Calculations on NaMg(SO4)F·2H2O (space group P21/m) with strained cells' stresses (r²SCAN) yield a longitudinal modulus, as AMSET was given it of 81 GPa.

Calculations on CsPO₂F₂ (space group Pnma, no. 62) with r²SCAN yield a density of 3.39 g/cm³, an energy above competing phases of -3 meV/atom and a cohesive energy of 4.62 eV/atom.

In the lab, SrHfO3 (Pnma) shows a formation enthalpy of -426.26 kcal/mol (298 K). With r²SCAN+rVV10, we obtain for SrHfO₃ (space group Pnma, no. 62) a formation energy of -3.71 eV/atom.

Calculations on ullmannite-type BiIrS with r²SCAN+rVV10 yield a net magnetic moment of 0.00 μB/atom.

With r²SCAN, we obtain for BaY₂PdO₅ (space group P4/mbm, no. 127) a bulk modulus of 146 GPa.

Calculations on Na₂TeO₄ (space group P2₁/c, no. 14) with HSE06 yield a calculated least direct gap of 3.99 eV.

Calculations on CoNiSi (space group Pnma, no. 62) with r²SCAN yield a density of 7.58 g/cm³, an energy above competing phases of 6 meV/atom, a cohesive energy of 5.10 eV/atom and a states at Fermi level of 0.53 per eV per atom.

With r²SCAN+rVV10, we obtain for Pb(OH)Br (space group C2/m, no. 12) a net magnetic moment of 0.00 μB/atom.

Calculations on Cs6ScS4 (space group P63mc) with r²SCAN+rVV10 yield a volume of 39.2 Å³/atom.

Calculations on LiHg2 (space group I4/mmm) with the Boltzmann equation for a metal (r²SCAN, scaled by Ziman's formula, with PBEsol's spin-orbit correction) yield a phonon-limited resistivity at 77 K by Ziman's formula of 4.15 μΩ cm.

Calculations on Mn2Te3O8 (space group C2/c) with r²SCAN yield a largest atomic moment of 4.10 μB, a magnetisation of 0.00 T and a lead of parallel spins over the best other order of -21 meV per magnetic atom.

With an optimally tuned hybrid (PBE-based), we obtain for MgZn3S4 (space group P-43m) a tuned share of exact exchange at short range of 34.5 % and a spread of the Wannier function that it's tuned on of 2.27 Å².

With r²SCAN, we obtain for MnNi₅As (space group P4/mmm, no. 123) a volume of 12.0 Å³/atom.

With r²SCAN, we obtain for alpha-ThC₂ a plasma energy in r2SCAN of 5.84 eV, a resistivity at 300 K of a square wire 8 nm wide in r2SCAN of 21.3 μΩ cm, a phonon-limited resistivity at 77 K by Ziman's formula in r2SCAN of 1.53 μΩ cm, a Drude lifetime of the electrons at 300 K in r2SCAN of 13.1 fs, a rise of the phonon-limited resistivity with temperature at 300 K of 0.406 % per K and a ratio of the highest to the lowest resistivity by direction in r2SCAN of 3.49.

Calculations on Sr₂Ca₂Sb₂O (space group I4/mmm, no. 139) with r²SCAN+rVV10 yield a formation energy of -1.92 eV/atom.

With r²SCAN+U, we obtain for TbVO3 (space group Pnma) a shear modulus of 95 GPa and a Young's modulus of 246 GPa.

Calculations on HfSeS (space group P3m1, no. 156) with r²SCAN+D4 yield a net magnetic moment of 0.00 μB/atom.

Calculations on AgS₂ (space group Pa3̄, no. 205) with r²SCAN+rVV10 yield a calculated band gap of 0.00 eV.

With Boltzmann equation in r²SCAN+U, we obtain for Ga₄V₂O₉ (space group P3̄c1, no. 165) (remark: without scattering by spins) a ratio of the best direction's lattice thermal conductivity to the worst's at 300 K by the Boltzmann equation in r2SCAN+U of 1.63, a lattice thermal conductivity in its worst direction at 300 K by the Boltzmann equation in r2SCAN+U of 4.78 W/(m K) and a mean lattice thermal conductivity in r2SCAN+U at 300 K of 5.78 W/(m K).

Calculations on a (001) slab of SrRh₂B₂ (space group I4/mmm, no. 139) with r²SCAN yield a work function of 2.23 eV.

With r²SCAN+rVV10, we obtain for a (001) slab of Ag₂CrCl₆ (space group P1̄, no. 2) an ionization energy of 6.98 eV.

With r²SCAN+rVV10, we obtain for a (211) slab of fluorite-type SrCl₂ a surface energy of 0.45 J/m2.

With r²SCAN+rVV10, we obtain for ZnC3O3N5H5 (space group Cc) a calculated band gap of 5.04 eV.

Calculations on CdIn5O8 (space group F-43m) with PBEsol yield a resistivity at 300 K of a square wire 8 nm wide of 71.1 μΩ cm.